According to PBEsol on HSE06 geometries, a complex of germanium substituting for silicon and carbon substituting for oxygen in alpha-quartz SiO2 (charge -1, spin 1/2, about C1 symmetry, nucleus: O with 1 Si at 1.59 Å and 1 Ge at 1.78 Å, 3.01 Å from the atom with the most spin) has an a_iso(¹⁷O) of -15.1 MHz, an anisotropic part b of the ¹⁷O hyperfine interaction (A∥ = a_iso + 2b) of -3.61 MHz, a ¹⁷O quadrupole coupling constant of -5.50 MHz and a N↑ − N↓ in the atom's Voronoi cell of 0.024 electrons.

At the HSE06 level, arsenic substituting for hafnium in monoclinic HfO2 (charge 0, spin 1/2, about C1 symmetry, nucleus: O with 3 Hf at 2.13 to 2.23 Å and 1 As at 2.28 Å, 2.28 Å from the atom with the most spin) (remark: this charge is never the stable one) shows an a_iso(¹⁷O) of -42.0 MHz, an anisotropic part b of the ¹⁷O hyperfine interaction (A∥ = a_iso + 2b) of -20.6 MHz, a ¹⁷O quadrupole coupling constant of -2.38 MHz, a η_Q of 0.14, a N↑ − N↓ in the atom's Voronoi cell of 0.129 electrons and a N_s↑ − N_s↓ in the atom's PAW sphere of 0.006 electrons.

At the PBEsol on HSE06 geometries level, carbon substituting for aluminum in alpha-Al2O3 (R-3c, #167) (charge +2, spin 1/2, about C1 symmetry, nucleus: O with 3 Al at 1.86 to 2.02 Å, with the most spin) shows an a_iso(¹⁷O) of -24.0 MHz, an anisotropic part b of the ¹⁷O hyperfine interaction (A∥ = a_iso + 2b) of -83.0 MHz, a ¹⁷O quadrupole coupling constant of -7.50 MHz and a N↑ − N↓ in the atom's Voronoi cell of 0.539 electrons.